Computed values

Task: estimate the DFT-PBEsol result for Ba5Bi2OTe (P4/mmm).
Answer: elastic-constant Debye temperature T<sub>D</sub> 174.8 K

Q: What does DFT-PBEsol give for AgRuNi2C (P4/mmm) (on the lattice of MgRuNi2C)?
A: The elastic-constant Debye temperature T<sub>D</sub> is 467.3 K.

Task: estimate the DFT-PBEsol result for tetragonal ordered Si<sub>0.5</sub>Ge<sub>0.5</sub> (P-4m2).
Answer: elastic-constant Debye temperature T<sub>D</sub> 447.3 K

Task: estimate the DFT-HSE06 result for La2AlTe (R-3m).
Answer: elastic-constant Debye temperature T<sub>D</sub> 220.9 K

Q: What does PET-OMAD-S (machine-learned potential) give for InGa2Al4P7 (Imm2)?
A: The elastic-constant Debye temperature T<sub>D</sub> is 423.1 K.

Task: estimate the MACE-MPA-0 (machine-learned potential) result for orthorhombic BaFePdP<sub>2</sub> (F222).
Answer: elastic-constant Debye temperature T<sub>D</sub> 294.1 K

Q: What does PET-MAD-S 1.6 (machine-learned potential) give for monoclinic YSi<sub>2</sub> (C2/m)?
A: The elastic-constant Debye temperature T<sub>D</sub> is 396.9 K.

Q: What does DFT-PBEsol give for cubic VCo<sub>2</sub>Ga (Fm-3m)?
A: The elastic-constant Debye temperature T<sub>D</sub> is 491.4 K.

Task: estimate the DFT-r2SCAN result for tetragonal ordered ZnSe<sub>0.2</sub>Te<sub>0.8</sub> (I-4m2).
Answer: elastic-constant Debye temperature T<sub>D</sub> 237.9 K

Q: What does DFT-r2SCAN give for orthorhombic MgCd<sub>2</sub>SSe<sub>2</sub> (Imm2)?
A: The elastic-constant Debye temperature T<sub>D</sub> is 214.4 K.

Task: estimate the DFT-r2SCAN result for LaSnO2Br (I4mm).
Answer: elastic-constant Debye temperature T<sub>D</sub> 244.6 K

Task: estimate the DFT-HSE06 result for monoclinic Zr<sub>4</sub>PbSiN<sub>2</sub> (P2/m).
Answer: elastic-constant Debye temperature T<sub>D</sub> 395.4 K

Q: What does DFT-PBEsol give for Y2Ni3 (Cmce) (on the lattice of Sc2Ni3)?
A: The elastic-constant Debye temperature T<sub>D</sub> is 330.5 K.

Task: estimate the DFT-r2SCAN result for tetragonal V<sub>2</sub>Ru (I4/mmm).
Answer: elastic-constant Debye temperature T<sub>D</sub> 511.5 K

Q: What does DFT-HSE06 give for trigonal CTi<sub>2</sub> (P-3m1) (same cell size and shape as CV<sub>2</sub>)?
A: The elastic-constant Debye temperature T<sub>D</sub> is 714.6 K.

Q: What does DFT-PBEsol give for tetragonal MgMoIr<sub>2</sub> (P4/mmm)?
A: The elastic-constant Debye temperature T<sub>D</sub> is 394.1 K.